1. SrSi2 (strontium disilicide) (space group P-3m1), (11-20) surface, 4.0 Å slab: vdW-DF-cx (remark: doubtful) density of states within about 0.2 eV of the Fermi level 0.388 states/eV per atom
2. Ni-Ag-Cu compound NiAgCu2 (space group P-3m1), (10-10) surface, 9.2 Å slab: GGA-PBE density of states within about 0.2 eV of the Fermi level 0.658 states/eV per atom
3. Hf2TiN3 (space group P-3m1): GGA-PBEsol density of states within about 0.2 eV of the Fermi level 0.336 states/eV per atom
4. Ta2WCN2 (space group Amm2): r²SCAN density of states within about 0.2 eV of the Fermi level 0.044 states/eV per atom
5. B2 ScAl (space group Pm-3m), (110) surface, 21.3 Å slab: WC density of states within about 0.2 eV of the Fermi level 0.516 states/eV per atom
6. Y-Al compound Y3Al2 (space group P4_2/mnm), (100) surface, 16.5 Å slab: GGA-PBE density of states within about 0.2 eV of the Fermi level 1.143 states/eV per atom
7. Mo-Co-Ni compound Mo2Co2Ni (space group I4/mmm), (110) surface, 7.4 Å slab: r²SCAN density of states within about 0.2 eV of the Fermi level 0.928 states/eV per atom, spin polarisation near the Fermi level -35.52 %, largest spin moment on one atom 1.748 μB
8. RuGeO4 (space group Cmmm), (010) surface, 12.7 Å film: GGA-PBE density of states within about 0.2 eV of the Fermi level 0.507 states/eV per atom
9. Mn2CdSi (space group P4/mmm): GGA-PBEsol density of states within about 0.2 eV of the Fermi level 0.562 states/eV per atom, mean Fermi velocity 3.843 10⁵ m/s, spin polarisation near the Fermi level -39.17 %, largest spin moment on one atom 2.187 μB
10. fluorite-type CoSi2 (space group Fm-3m), (111) surface, 12.3 Å film: DFT-LDA density of states within about 0.2 eV of the Fermi level 0.517 states/eV per atom
11. C40 niobium disilicide (space group P6_422): GGA-PBE density of states within about 0.2 eV of the Fermi level 0.390 states/eV per atom
12. L10 CoNi (space group P4/mmm), (110) surface, 6.9 Å slab: DFT-LDA density of states within about 0.2 eV of the Fermi level 1.320 states/eV per atom, spin polarisation near the Fermi level -72.33 %, largest spin moment on one atom 1.775 μB